First-principles data

A hydroxyl's O at interstitial H (charge +1) in amorphous In-Ga-Zn oxide (In:Ga:Zn = 1:3:2) was studied in r2SCAN with a full core hole (remark: such values missed their lab check; a learned potential made the glass), where its photon energy at which the O K-edge absorption cross-section rises to 0.25 Mb (mean of 16 sites, 1 eV broadening, calibrated on the experimental ZnO peak) equals 533.61 eV, its lower end of the range of oxygen K-edge onsets across 16 sites (defined at 0.25 Mb, 1 eV spectral broadening, energy axis calibrated with the measured ZnO peak) equals 533.09 eV, its upper end of the range of oxygen K-edge onsets across 16 sites (defined at 0.25 Mb, 1 eV spectral broadening, energy axis calibrated with the measured ZnO peak) equals 534.36 eV, its 1σ spread in the O K-edge onset energy across 16 sites equals 0.40 eV, its normalized first moment of the O K-edge absorption spectrum over 528–548 eV (1 eV broadening, calibrated to the measured ZnO peak, 16-site average) equals 539.44 eV and its normalized first moment of the O K-edge XAS over 528–548 eV (1 eV broadening, energy axis aligned to the experimental ZnO peak, lowest of 16 sites) equals 539.06 eV.
Within r2SCAN with a full core hole, an O atom (neighbours Zn at 1.95 Å (which has 4 O), Zn at 1.97 Å (3 O), Zn at 2.00 Å (4 O), In at 2.30 Å (5 O); 1.88 Å from the defect) at an O vacancy (charge +2; the missing O was bonded to 1 In and 3 Zn; nearest metals In at 2.0 Å, Zn at 2.4 Å, Zn at 2.4 Å, Zn at 2.5 Å and Zn at 3.1 Å) in amorphous indium gallium zinc oxide with an atomic ratio of In:Ga:Zn = 1:1:4 (1 eV smearing, energy calibration from the experimental ZnO peak position) (remark: such values missed their lab check; a learned potential made the glass) is found to have an E<sub>onset</sub> (O K-edge, σ = 0.25 Mb) of 531.84 eV, an E<sub>centroid</sub> (O K-edge XAS, 528–548 eV) of 538.45 eV, a position of the 1st of 4 absorption peaks at the O K edge of 533.1 eV, an O K-edge XAS peak position (peak 2 of 4) of 536.2 eV, a position of the 3rd of 4 oxygen K-edge X-ray absorption peaks of 538.8 eV and an O K-edge XAS peak position (4th of 4 peaks) of 541.2 eV.
Within r2SCAN with half a core hole, an O atom (of a hydroxyl; neighbours In at 2.09 Å (which has 6 O), In at 2.15 Å (6 O); H at 1.002 Å; 1.0 Å from the defect) at interstitial H (charge +1; as a hydroxyl; nearest metals In at 2.5 Å, In at 2.5 Å, In at 3.0 Å, In at 3.0 Å and In at 3.0 Å) in amorphous indium gallium zinc oxide with an atomic ratio of In:Ga:Zn = 5:1:3 (1 eV smearing, energy calibration from the experimental ZnO peak position) (remark: such values missed their lab check; a learned potential made the glass) is found to have an E<sub>onset</sub> (O K-edge, σ = 0.25 Mb) of 532.80 eV, an E<sub>centroid</sub> (O K-edge XAS, 528–548 eV) of 539.82 eV, a position of the 1st of 2 absorption peaks at the O K edge of 534.8 eV and an O K-edge XAS peak position (peak 2 of 2) of 540.8 eV.
Within LAK with a full core hole on r2SCAN geometries, an O atom (neighbours Ga at 1.89 Å (which has 4 O), Ga at 1.91 Å (4 O), Zn at 2.08 Å (4 O), Zn at 2.14 Å (4 O); 2.8 Å from the defect) at an O vacancy (charge 0; the missing O was bonded to 2 Ga and 1 Zn; nearest metals Ga at 1.3 Å, Zn at 1.9 Å, Ga at 2.5 Å, Ga at 3.1 Å and Zn at 3.4 Å) in amorphous InGaZnO4 (1 eV broadening, energy scale calibrated to ZnO's measured peak) (remark: such values missed their lab check; a learned potential made the glass) is found to have an E<sub>onset</sub> (O K-edge, σ = 0.25 Mb) of 532.77 eV, an E<sub>centroid</sub> (O K-edge XAS, 528–548 eV) of 538.67 eV, a position of the 1st of 2 absorption peaks at the O K edge of 535.3 eV and an O K-edge XAS peak position (peak 2 of 2) of 546.6 eV.
Within LAK with a full core hole on r2SCAN geometries, an O atom (neighbours Ga at 1.79 Å (which has 4 O), In at 2.10 Å (5 O), In at 2.20 Å (6 O)) in amorphous In-Ga-Zn oxide (In:Ga:Zn = 1:2:1) (defect-free, quenched sample 1, 1 eV broadening, energy scale calibrated to ZnO's measured peak) (remark: such values missed their lab check; a learned potential made the glass) is found to have an E<sub>onset</sub> (O K-edge, σ = 0.25 Mb) of 531.30 eV, an E<sub>centroid</sub> (O K-edge XAS, 528–548 eV) of 538.74 eV, a position of the 1st of 2 absorption peaks at the O K edge of 534.1 eV and an O K-edge XAS peak position (peak 2 of 2) of 540.0 eV.
An O atom (neighbours Zn at 1.91 Å (which has 4 O), In at 2.12 Å (6 O), In at 2.22 Å (6 O), In at 2.51 Å (6 O)) in amorphous indium gallium zinc oxide with an atomic ratio of In:Ga:Zn = 5:1:6 (defect-free, quenched sample 3, rearranged to a lower-energy structure, broadened by 1 eV, energy axis aligned to the experimental ZnO peak) was studied in r2SCAN with a full core hole (remark: such values missed their lab check; a learned potential made the glass), where its E<sub>onset</sub> (O K-edge, σ = 0.25 Mb) equals 531.69 eV, its E<sub>centroid</sub> (O K-edge XAS, 528–548 eV) equals 538.13 eV, its position of the 1st of 4 absorption peaks at the O K edge equals 533.4 eV, its O K-edge XAS peak position (peak 2 of 4) equals 537.5 eV, its position of the 3rd of 4 oxygen K-edge X-ray absorption peaks equals 539.0 eV and its O K-edge XAS peak position (4th of 4 peaks) equals 545.3 eV.
Within LAK with a full core hole on r2SCAN geometries, the O atom (of those within 4 Å) whose 1s level changes most at an O vacancy (charge 0) in amorphous In-Ga-Zn oxide (In:Ga:Zn = 10:1:1) (remark: such values missed their lab check; a learned potential made the glass; most sites may ionize in a larger cell; some sites include a lasting rearrangement of the glass) is found to have a photon energy at which the O K-edge absorption cross-section rises to 0.25 Mb (mean of 14 sites, 1 eV broadening, calibrated on the experimental ZnO peak) of 531.21 eV, a lower end of the range of oxygen K-edge onsets across 14 sites (defined at 0.25 Mb, 1 eV spectral broadening, energy axis calibrated with the measured ZnO peak) of 530.84 eV, an upper end of the range of oxygen K-edge onsets across 14 sites (defined at 0.25 Mb, 1 eV spectral broadening, energy axis calibrated with the measured ZnO peak) of 531.50 eV, a 1σ spread in the O K-edge onset energy across 14 sites of 0.19 eV, a mean O K-edge absorption threshold energy over the 3 sites coordinated to 2 In and 1 Ga (defined at 0.25 Mb, 1 eV broadening, energy axis calibrated on the measured ZnO peak) of 531.27 eV and a photon energy at which the O K-edge absorption cross-section rises to 0.25 Mb (mean of the 5 sites where the absorber is bonded to 4 In, 1 eV broadening, calibrated on the experimental ZnO peak) of 531.12 eV.
An O atom (of a hydroxyl; neighbours In at 2.18 Å (which has 6 O), In at 2.23 Å (5 O), In at 2.36 Å (6 O); H at 0.984 Å; 0.98 Å from the defect) at interstitial H (charge +1; as a hydroxyl; nearest metals In at 2.5 Å, In at 2.6 Å, In at 2.9 Å, In at 3.1 Å and In at 3.3 Å) in amorphous form of In<sub>2</sub>O<sub>3</sub> (1 eV smearing, energy calibration from the experimental ZnO peak position) was studied in r2SCAN with a full core hole (remark: such values missed their lab check; a learned potential made the glass; the structure isn't a minimum in HSE06), where its E<sub>onset</sub> (O K-edge, σ = 0.25 Mb) equals 533.53 eV, its E<sub>centroid</sub> (O K-edge XAS, 528–548 eV) equals 538.89 eV, its position of the 1st of 2 absorption peaks at the O K edge equals 535.6 eV and its O K-edge XAS peak position (peak 2 of 2) equals 538.1 eV.
Within LAK with a full core hole on r2SCAN geometries, an O atom (of a hydroxyl; neighbours Zn at 1.98 Å (which has 4 O), In at 2.28 Å (5 O); H at 0.987 Å; 0.99 Å from the defect) at interstitial H (charge +1; as a hydroxyl; nearest metals Zn at 2.3 Å, In at 2.7 Å, Zn at 2.7 Å, Zn at 2.8 Å and In at 2.8 Å) in amorphous InZnO_x (In/Zn = 1/3) (1 eV smearing, energy calibration from the experimental ZnO peak position) (remark: such values missed their lab check; a learned potential made the glass) is found to have an E<sub>onset</sub> (O K-edge, σ = 0.25 Mb) of 532.92 eV, an E<sub>centroid</sub> (O K-edge XAS, 528–548 eV) of 539.16 eV, a position of the 1st of 2 absorption peaks at the O K edge of 534.4 eV and an O K-edge XAS peak position (peak 2 of 2) of 537.9 eV.
Within r2SCAN with half a core hole, an O atom (neighbours Ga at 1.87 Å (which has 5 O), Ga at 1.96 Å (5 O), Ga at 1.97 Å (5 O)) in amorphous form of Ga<sub>2</sub>O<sub>3</sub> (pristine, quenched model 2, 1 eV broadening, energies calibrated against the measured ZnO peak) (remark: such values missed their lab check; a learned potential made the glass) is found to have an E<sub>onset</sub> (O K-edge, σ = 0.25 Mb) of 532.61 eV, an E<sub>centroid</sub> (O K-edge XAS, 528–548 eV) of 539.41 eV, a position of the 1st of 4 absorption peaks at the O K edge of 534.7 eV, an O K-edge XAS peak position (peak 2 of 4) of 537.8 eV, a position of the 3rd of 4 oxygen K-edge X-ray absorption peaks of 540.5 eV and an O K-edge XAS peak position (4th of 4 peaks) of 545.3 eV.
Within r2SCAN with a full core hole, an O atom (neighbours Zn at 1.96 Å (which has 4 O), In at 2.07 Å (5 O), In at 2.34 Å (6 O)) in amorphous indium gallium zinc oxide with an atomic ratio of In:Ga:Zn = 3:1:2 (pristine, quenched model 3, 1 eV broadening, energies calibrated against the measured ZnO peak) (remark: such values missed their lab check; a learned potential made the glass) is found to have an E<sub>onset</sub> (O K-edge, σ = 0.25 Mb) of 530.73 eV, an E<sub>centroid</sub> (O K-edge XAS, 528–548 eV) of 538.08 eV, a position of the 1st of 3 absorption peaks at the O K edge of 533.0 eV, an O K-edge XAS peak position (peak 2 of 3) of 536.4 eV and a position of the 3rd of 3 oxygen K-edge X-ray absorption peaks of 543.3 eV.
Within LAK with a full core hole on r2SCAN geometries, an O atom (neighbours Ga at 1.85 Å (which has 4 O), Ga at 1.85 Å (4 O), Zn at 2.02 Å (3 O); 3.46 Å from the defect) at an O vacancy (charge 0; the missing O was bonded to 1 Ga and 2 Zn; nearest metals Ga at 1.5 Å, Zn at 1.6 Å, Zn at 2.6 Å, Ga at 2.9 Å and Zn at 3.7 Å) in amorphous indium gallium zinc oxide with an atomic ratio of In:Ga:Zn = 1:3:6 (1 eV smearing, energy calibration from the experimental ZnO peak position) (remark: such values missed their lab check; a learned potential made the glass; includes a lasting rearrangement of the glass) is found to have an E<sub>onset</sub> (O K-edge, σ = 0.25 Mb) of 532.30 eV, an E<sub>centroid</sub> (O K-edge XAS, 528–548 eV) of 538.77 eV, a position of the 1st of 3 absorption peaks at the O K edge of 534.5 eV, an O K-edge XAS peak position (peak 2 of 3) of 537.3 eV and a position of the 3rd of 3 oxygen K-edge X-ray absorption peaks of 547.1 eV.